Simulation summary

When Y3ZrN4 (space group Pm-3m) is calculated with DFT-r2SCAN, the volume is 14 Å³/atom.
We ran r2SCAN+rVV10 on the NaPaO3(01-12) surface (space group R3c) and found that its surface energy is 1.2 J/m2.
We ran DFT-r2SCAN on the Zr6GeSi(150) surface (space group P-4) and found that its surface energy is 1.9 J/m2.
We ran DFT-r2SCAN on LaPb7 (space group P4/mmm) and found that its energy of formation is -0.3 eV/atom.